Calculations on an a-Si$_{0.8}$Al$_{0.2}$O$_{1.38}$N$_{0.35}$ gate dielectric on 4H-SiC with r2SCAN with hybrid band edges (remark: a learned potential made the glass) yield a hole injection barrier of 2.08 eV.